r²SCAN predicts that tetragonal In2MnSnS4 (I-42m) has a density of 4.435 g/cm³, a mean distance to the nearest neighbour of 2.619 Å, a lattice constant a of 7.873 Å, a lattice constant c of 6.422 Å and a mean distance from the In site to its 10 nearest neighbours of 3.324 Å. r²SCAN predicts that CsHS (P21/m) has a density of 2.950 g/cm³, a mean distance to the nearest neighbour of 1.973 Å, a lattice constant a of 4.875 Å, a lattice constant b of 5.397 Å, a lattice constant c of 7.267 Å and a β of the conventional cell of 102.2 °.